{"formula": "α-cristobalite SiO2(101) with 4.9 single silanols per nm²", "case": "reaction B-O-H* + GaMe3 → B-O-GaMe2* + CH4 (next cycle's ligand exchange; following O-H* + BCl3 → O-BCl2* + HCl and then O-BCl2* + H2O → O-BCl(OH)* + HCl and then O-BCl(OH)* + H2O → O-B(OH)2* + HCl; the grafted B is bonded to one O of the surface), 1.63 nm² cell", "xc": "RPBE//r2SCAN+rVV10", "remark": "r2SCAN+rVV10 missed its lab check on barriers", "E_act (adsorbed reactants → TS) [eV]": 0.65, "E(TS) − E(separated reactants) [eV]": 0.79, "transition-state energy relative to the adsorbed products [eV]": 1.57, "effective activation barrier E_eff (maximum height of any state above any preceding state, desorption included) [eV]": 0.79}